Calculated properties

r2SCAN meta-GGA gives monoclinic CdSnSiO5 in C2/c (under 16 GPa pressure) (remark: without LO-TO splitting) a highest zone-center phonon of 1029 cm⁻¹.
MACE-MPA-0 (machine-learned potential) gives K2AgIrH6 in P-3m1 (remark: without LO-TO splitting) a highest zone-center phonon of 1908 cm⁻¹.
r2SCAN meta-GGA gives orthorhombic Ca2SnO4 in Pnma (remark: without LO-TO splitting) a highest zone-center phonon of 682 cm⁻¹.
DFT (PBEsol) gives hexagonal Pd2Ge (+2% equibiaxial strain in (0001)) (remark: without LO-TO splitting) a highest zone-center phonon of 234 cm⁻¹.